transition-state theory on r2SCAN+rVV10 (no better than guessing on published processes) gives the initial uptake of tricarbonyl(trimethylenemethane)ruthenium after the inhibitor trimethoxy(propyl)silane (100 Pa; a full layer wherever it stays) on amorphous Si3N4 bearing 4.3 NH2 and 4.3 NH nm⁻² compared with amorphous SiO2 bearing 4.1 OH nm⁻² (gas-phase precursor at a pressure of 10 Pa) (remark: this method missed its lab check on sticking probabilities; first steps on ideal surfaces, not a film's selectivity; one patch of a glass that a learned potential made; the limits are for a further step that takes 1 s or no time; the reference surface relaxed to a lower form; the slab has a lower form; this approach missed its lab check on selectivity) a lower limit of log10 of the uptake rate on Si3N4 over that on SiO2 (150 °C) of -6.2, a lower limit of log10 of the uptake rate on Si3N4 over that on SiO2 (250 °C) of -6.6, a lower limit of log10 of the uptake rate on Si3N4 over that on SiO2 (350 °C) of -5.3, a upper limit of log10 of the uptake rate on Si3N4 over that on SiO2 (150 °C) of -2.2, a upper limit of log10 of the uptake rate on Si3N4 over that on SiO2 (250 °C) of 0.0 and a upper limit of log10 of the uptake rate on Si3N4 over that on SiO2 (350 °C) of 2.2.